First-principles data

Crystal & Symmetry & Theory & Formation energy [eV per atom] & measured \\
\hline
CoNiSi$_4$ & R-3m, no. 166 & DFT-PBEsol & -0.56 & - \\
BeZnSi$_2$As$_4$ & I-42m, no. 121 & hybrid DFT (HSE06) & -0.25 & - \\
SrPt6P2 & Pa-3 & DFT (r2SCAN) & -0.75 & - \\
Lu$_2$CoGe$_2$ & C2/m, no. 12 & DFT (r2SCAN) & -0.73 & - \\
Cs1 O12 P4 Y1 & C2/c, no. 15 & r2SCAN+rVV10 & -2.71 & - \\
BaSbAs & P21/m & DFT (r2SCAN) & -0.94 & - \\
Al2GeS & Pna21 & DFT (r2SCAN) & -0.50 & - \\
NaAgCl4 & P21/c & r2SCAN+rVV10 & -1.02 & - \\
BaSb$_2$O$_6$ (barium antimonate) & P-31m, no. 162 & r2SCAN+rVV10 & -2.13 & - \\
α-PbO2-type magnesium fluoride & - & DFT (r2SCAN) & -3.83 & MgF2 (P42/mnm): formation enthalpy -3.8839 eV/atom (298 K) \\
NaInS$_2$ & R-3m, no. 166 & HSE06+D3 & -1.10 & - \\
TmAgTe2 & P-421m & DFT (r2SCAN) & -1.06 & - \\
CdZn4Se5 & I-4 & DFT (r2SCAN) & -0.83 & - \\
Sm(OH)$_2$Br & P2$_1$/m, no. 11 & HSE06+D3 & -2.17 & - \\
AgHgSI & P2$_1$2$_1$2$_1$, no. 19 & hybrid DFT (HSE06) & -0.34 & - \\
Y$_7$In$_3$N$_2$ & I4/mmm, no. 139 & DFT-PBEsol & -0.97 & - \\